{"compound": "the gas-phase reaction ZnH(SH) → Zn + H2S", "method": "transition-state theory on PBE0-D3(BJ)", "remark": "not checked against measurements", "log10 of the high-pressure-limit rate constant in s⁻¹ at 200 °C": -15.1, "log10 of the high-pressure-limit rate constant in s⁻¹ at 300 °C": -10.1, "log10 of the high-pressure-limit rate constant in s⁻¹ at 400 °C": -6.5}
{"compound": "the reaction Cu(CH3C(O)CHC(CH2)O)* → Cu* + CH3C(O)CHC(CH2)O* on Cu(111)", "method": "RPBE//rev-vdW-DF2", "remark": "this method puts whole depositions too far uphill", "reaction energy with each species adsorbed separately [eV]": 0.56}
{"compound": "pristine GaN (10-10) facet", "system": "surface N atom (bonded to 3 Ga, and to In of the adsorbate; level with the adsorbate-free surface's top heavy atom) beside reacted InMe3 (split into CH3In (on Ga and N), CH3 (on N) and CH3 (on Ga)), adsorbate coverage of 1.01 per nm²", "method": "r2SCAN on r2SCAN+rVV10 geometries", "remark": "other products may be lower", "ground-state QTAIM charge of N [e]": -1.57, "q_Bader(N) with the core hole (hole charge included) [e]": -1.33}
{"compound": "one Cu atom on free-standing monolayer 1T-HfS2 with two S vacancies, one in each face and as close as they can be", "method": "RPBE on r2SCAN+rVV10 geometries", "remark": "the same calculation in r2SCAN+rVV10 missed its lab check", "E_bind at the most favourable binding site, free-atom reference, positive when bound [eV]": 2.78, "transition-state energy for penetration relative to the free atom [eV]": -1.78, "energy relative to an adatom on the pristine sheet at its deepest site [eV]": -0.81, "energy at the top of the pass-through path measured from the adatom state on the pristine monolayer [eV]": 0.19}
{"compound": "clean (110) surface of Mo", "system": "reaction aniline → NHPh* + H* (dissociative adsorption), in-plane supercell area 1.12 nm²", "method": "r2SCAN+rVV10", "remark": "this method missed its lab check on barriers", "ΔE‡ (from the adsorbed state) [eV]": 0.92, "apparent activation energy (TS relative to the separated reactants) [eV]": -2.55, "activation energy of the reverse reaction [eV]": 0.97}
{"compound": "SiH3N(CH3)2(a) → SiH2N(CH3)2(a) + H(a) on the (110) face of CsCl-prototype RuSi terminated by both Ru and Si", "method": "rev-vdW-DF2", "remark": "the saddle has no imaginary mode on a rigid slab; it probably has a faster way to split", "transition-state Si–H bond length for the bond being broken [Å]": 2.74, "net QTAIM charge on the adsorbate in the transition state [e]": -0.16, "ZPE difference between transition state and initial state [eV]": -0.07}
{"compound": "polar o-phase (Pca21) Hf0.5Zr0.5O2 (010) film with 6 layers of metal ions and vacuum on both sides", "system": "4 H2O adsorbed for every 27 Å² of each face, alternately stacked Hf and Zr planes, polar direction parallel to c", "method": "r2SCAN+rVV10", "remark": "not checked against measurements; some molecules are loosely bound and turn easily; sensitive to the arrangement of H; the k-mesh can miss a band edge", "E_vac − E_CBM(bulk) averaged over both faces [eV]": 3.20}
{"compound": "breakdown of Zn(C2H5)F already adsorbed on tungsten (110) into ZnF* and C2H5*", "method": "RPBE//rev-vdW-DF2", "remark": "an adsorbate has partly split; no saddle, as the path falls straight to the products; further bonds break past the saddle", "energy of the highest point on the proposed path relative to the adsorbed reactant [eV]": 0.53}